Simulation summary

DFT (r2SCAN) run on ZrWV2 (space group Fm-3m) (remark: doubtful) finished: ρ(300 K) = 43 micro-ohm cm
DFT (PBEsol) run on tetragonal BaAl2PtAu (space group #107) finished: ρ(300 K) = 26 micro-ohm cm
DFT (r2SCAN) run on tetragonal La2AuAl7 (space group #99) finished: ρ(300 K) = 40 micro-ohm cm
DFT (PBEsol) run on tetragonal Ti2CN (space group #141) finished: ρ(300 K) = 13 micro-ohm cm
DFT (r2SCAN) run on Ru5Rh (space group P-62m) finished: ρ(300 K) = 11 micro-ohm cm
DFT (PBEsol) run on Nb3C2P (space group P63/mmc) finished: ρ(300 K) = 60 micro-ohm cm
DFT (r2SCAN) run on CaAl2La (space group Fm-3m) (remark: doubtful: two programs disagree under PBEsol) finished: ρ(300 K) = 52 micro-ohm cm
DFT (r2SCAN) run on Ca3YAl8 (space group P3m1) finished: ρ(300 K) = 23 micro-ohm cm
DFT (PBEsol) run on trigonal CaMgZn2Al2 (space group #164), on the lattice of BaMgZn2Al2 finished: ρ(300 K) = 26 micro-ohm cm
DFT (PBEsol) run on tetragonal HfTaZn2 (space group #123) finished: ρ(300 K) = 21 micro-ohm cm
DFT (PBEsol) run on hexagonal ScZn3 (space group #194) finished: ρ(300 K) = 22 micro-ohm cm
DFT (r2SCAN) run on HfTiCu (space group P4/nmm) finished: ρ(300 K) = 34 micro-ohm cm
DFT (PBEsol) run on orthorhombic MgScZr2 (space group #25) finished: ρ(300 K) = 75 micro-ohm cm
DFT (r2SCAN) run on V4CN3 (space group Cmm2) finished: ρ(300 K) = 31 micro-ohm cm
DFT (r2SCAN) run on orthorhombic Nb2IrCo5 (space group #38) finished: ρ(300 K) = 14 micro-ohm cm
DFT (r2SCAN) run on Ir3Si2 (space group P-3m1) finished: ρ(300 K) = 4 micro-ohm cm